Simulation summary

Ga4 O8 Sn1 (C2/m)
functional: r²SCAN
first-step nickel uptake by weight of starting material: 39.1 %

Ba4 O3 (R-3m)
functional: r²SCAN
first-step nickel uptake by weight of starting material: 14.7 %